First-principles data

When a Si atom (bonded to 3 O at 1.60 to 1.63 Å and 1 S at 2.10 Å; bonded to the added S; 2.2 Å into the amorphous SiO2 from the interface) at an N dangling bond (backed by two Si) with S in place of the N (charge 0; 2.1 Å into the amorphous SiO2 from the interface) in a stack of model of the nitrided Si(001)–SiO2 interface is calculated with HSE06 ΔSCF (remark: atoms' shifts narrowly missed their lab check; one small model of the interface; the frozen core made Si's shifts 12% too large in test molecules), the EB(Si 2p, with defect) − EB(Si 2p, same atom without defect) is 0.08 eV.
When a Si atom (bonded to 4 O at 1.56 to 1.76 Å; 0.0 Å from the defect's centre; 4.3 Å into the amorphous SiO2 from the interface at the Si face (0001) of 4H-SiC) at a Si dangling bond (backed by three O) (charge +1; 4.3 Å into the amorphous SiO2 from the interface at the Si face (0001) of 4H-SiC) in a stack of SiO2 on the polar faces of 4H-SiC is calculated with HSE06 ΔSCF (remark: atoms' shifts narrowly missed their lab check; one small model of the interface; the frozen core made Si's shifts 12% too large in test molecules), the EB(Si 2p, with defect) − EB(Si 2p, same atom without defect) is 2.40 eV.